Computed values

Crystal  Symmetry  Case  Functional  Remark  Result
the product complex of the gas-phase reaction Hf(MeCp)2(CH3)2 + Si(NH2)4 → Hf(MeCp)(CH3)2(NH2) + Si(NH2)3(cyclo[C(CH3)CHCHCHCH])  -  singlet; second reactant: a molecular model of an amino group; surface modeled: silicon nitride  ωB97X-D3(BJ)  -  hafnium–carbon distance for the bond that the reaction cleaves 4.41 Å; Hf–C Mayer BO (bond cleaved in the reaction) 0.00; silicon–nitrogen distance for the bond that the reaction cleaves 1.98 Å; Si–N Mayer BO (bond cleaved in the reaction) 0.76; distance between the Hf and N atoms that become bonded in the reaction 2.30 Å; MBO(Hf–N) for the bond formed during the reaction 0.56
gaseous MnCp(CO)(PH3)  -  name: carbonyl(cyclopentadienyl)(phosphine)manganese  ωB97M-V without VV10//ωB97X-D3(BJ)  not checked against measurements; a ground state's spin is unsure  mean static electronic polarisability 18.9 Å3
RhSi  Pnma  dissolved V, rich limits set by the pure elements or spontaneous vacancies, ignoring other compounds  optB86b-vdW on r2SCAN geometries  not checked against measurements  equilibrium activation energy for diffusion by the interstitial mechanism, relative to its most stable site (Rh-rich limit) 3.31 eV; equilibrium activation energy for diffusion by the interstitial mechanism, relative to its most stable site (Si-rich limit) 3.91 eV
HZO (HfZrO4)  Pc, monoclinic  (O_i–Si_Hf) defect complex, polar orthorhombic phase, Hf and Zr in alternate (001) planes, charge +1, spin 1/2, about C1 symmetry, nucleus: O with 1 O at 1.31 Å, 1 Hf at 2.28 Å and 1 Zr at 2.31 Å, 1.31 Å from the atom with the most spin  r2SCAN on HSE06 geometries  this charge is never the stable one  ¹⁷O quadrupole coupling constant -15.2 MHz; Voronoi spin population of the atom 0.299 electrons
bilayer WSSe along the AbA BcB → AbA CaC sliding path (bottom layer S-W-Se, top layer Se-W-S, read upward)  -  compressive normal stress of 2 GPa across the layers, letters run bottom to top, capital letters denote anions  DFT-LDA  not checked against measurements  single-layer 2D elastic constant C11 145.8 N/m; single-layer 2D elastic constant C12 27.4 N/m
the aqueous cleavage of the Ge-O bond of GeH(SiH3)2-OH (a cluster model of SiGe) by HF with H3O⁺  -  3 further explicit waters, etchant at 1 mol/L, its parts already together, associative path  ωB97M-V/SMD//B3LYP-D4  this method missed its lab check  electronic energy of TS1 (Ge–F bond formation and H transfer) relative to the separated reactants -42.6 kJ/mol; relative electronic energy of the adduct intermediate (separated reactants set to zero) -60.9 kJ/mol; electronic energy of the product complex relative to the isolated reactants -62.0 kJ/mol
near-interfacial As vacancy in the Al2O3/GaAs(001) heterostructure (Ga-terminated substrate)  -  interface 1 (Al2O3 on the upper cation-terminated (001) face of GaAs), 7.6 Å into GaAs, bonded to 4 Ga  HSE  one site in one model; one charge is only metastable; this method missed its lab check  ΔQ (+3/+1) 14.1 amu^½ Å
amorphous Ga-Zn mixed oxide with a molar Ga-to-Zn ratio of 1:5  -  Zn atom (bonded to 4 O at 1.90 to 2.03 Å), non-defective cell, melt-quench realization 3  LAK on r2SCAN geometries  such values missed their lab check; a learned potential made the glass  ⁶⁷Zn quadrupolar coupling constant C_Q -20.0 MHz